Simulation summary

crystal	symmetry	case	functional	dρ_0/dc (c → 0) [μΩ cm per at.%]
cubic Ta	Im3̄m, #229	Oᵢ center	PBEsol + defect scattering theory	4.22